Simulation summary

compound & symmetry & system & theory & remark & result \\
\hline
RhCo3Al4 & P4/mmm, No. 123 & Ru replacing Rh, 1 in every 4 substituted & PBEsol & - & substitution energy 0.71 eV \\
LiScC2O6 & R-3 & neutral O vacancy, 30-atom cell & HSE06 & - & mean outward shift of the defect site's first shell of neighbours -0.294 Å; largest shift of a host atom 0.497 Å \\
Ge8SeS3Te4 & - & ultrathin sheet & r²SCAN & doubtful & ionization potential 4.24 eV \\
In2GaAlO6 & P1, No. 1 & neutral In monovacancy (4-fold site), 30-atom host supercell & r²SCAN+D3(BJ) & doubtful: the moment doesn't fit the electron count, so bands are partly filled on this k-mesh & net spin moment of the cell 2.109 μB; largest spin moment on one atom 0.697 μB \\
SnAu2F8 & P-1 & sheet, 1 layer & r²SCAN+D3(BJ)-ATM & - & energy of formation -1.69 eV per atom \\
Sn2SSe3 & Cm, No. 8 & ultrathin sheet, 1L & HSE06+D3 & - & mean distance to the nearest neighbour 2.635 Å; height between the outermost atoms 3.164 Å; lattice constant a 3.772 Å; lattice constant b 6.522 Å \\
rhombohedral Ni3C & - & Cl replacing C, 1 in every 8 substituted & HSE06 & doubtful: the average over energy may be far from the value at the Fermi level itself, and can even change the other way & density of states within about 0.4 eV of the Fermi level 0.342 states/eV per atom \\
MgTaIr2 & P4/mmm, No. 123 & neutral Ta-on-Mg antisite, 32-atom supercell, referenced to the pure elements & PBEsol & - & defect formation energy -0.36 eV \\
ScRh2Sn & P4/mmm, No. 123 & - & PBEsol+DMFT & doubtful: the result may owe much to the strain of another method's geometry & mass enhancement of the quasiparticles 1.063 \\
InBiS2 & P21/m & (100) surface, 12.5 Å film & LDA & - & density of states within about 0.2 eV of the Fermi level 0.140 states/eV per atom \\
YPt2Ge & Pnma & (001) surface, 8.3 Å film & MS-PBEl & - & work function 3.62 eV \\
Ti3Sn & Pm-3m, No. 221 & Cr replacing Sn, 1 in every 8 substituted & HSEsol & - & density of states within about 0.4 eV of the Fermi level 0.849 states/eV per atom \\
Mg2AuIn & P4/mmm, No. 123 & - & HISS & - & density of states within about 0.4 eV of the Fermi level 0.295 states/eV per atom \\
Rb2MnI6 & Fm-3m & - & r²SCAN & - & lattice constant a 11.35 Å; density 4.490 g/cm³; mean distance to the nearest neighbour 3.007 Å; mean distance from Rb to its 12 nearest neighbours 4.013 Å \\
PdTe2 & P-3m1, No. 164 & Ir replacing Pd, 11.1% Ir-doped & optPBE-vdW & - & density of states within about 0.4 eV of the Fermi level 0.502 states/eV per atom \\
CaSb2F12 & P-1, No. 2 & - & LDA & - & energy of formation -2.71 eV per atom \\